adsorbed SiH₃Cl → adsorbed SiH₃ + adsorbed Cl on Co/Si-terminated CoSi(100) bearing 1.3 iPr-amd ligands per nm², 1.56 nm² cell, iPr-amd: N,N'-diisopropylacetamidinate | rev-vdW-DF2 (remark: the barrier may be too high, as the path starts above the reactants' lowest state) | d(Si–Cl) at the transition state for the bond being cleaved: 2.60 angstrom | abs(ν_imag) at the TS, rigid slab: 67 1/cm | transition-state net Bader charge of the adsorbate: -0.43 e | zero-point energy correction to the forward activation energy: -0.03 eV
splitting of surface-bound Si₂Cl₆ into adsorbed SiCl₂SiCl₃ and one chlorine adatom on the silicon-terminated (111) face of C54-structure TiSi₂ precovered with 8.8 extra silicon atoms per square nanometer, periodic surface cell of 1.36 square nanometres | rev-vdW-DF2 (remark: DFT didn't follow the whole path) | d(Si–Cl) at the transition state for the bond being cleaved: 2.19 angstrom | abs(ν_imag) at the TS, rigid slab: 36 1/cm | transition-state net Bader charge of the adsorbate: -0.42 e | zero-point energy correction to the forward activation energy: -0.02 eV
the reaction SiHCl3* → SiHCl2* + Cl* on Ni/Si-terminated NiSi(111) precovered with 1.7 CH2CHCH2 per nm², 1.16 nm² cell | rev-vdW-DF2 (remark: the saddle is mainly another motion than the bond's breaking) | d(Si–Cl) at the transition state for the bond being cleaved: 2.07 angstrom | abs(ν_imag) at the TS, rigid slab: 91 1/cm | transition-state net Bader charge of the adsorbate: -0.13 e | zero-point energy correction to the forward activation energy: -0.03 eV
the reaction SiH3Cl* → SiH3* + Cl* on Si-terminated TaSi2(10-12) precovered with 3.9 N(CH3)2 per nm², 1.53 nm² cell | rev-vdW-DF2 (remark: the layer rearranges into a higher form than its reference, and a lower one may exist) | d(Si–Cl) at the transition state for the bond being cleaved: 3.63 angstrom | abs(ν_imag) at the TS, rigid slab: 35 1/cm | transition-state net Bader charge of the adsorbate: -0.92 e | zero-point energy correction to the forward activation energy: -0.04 eV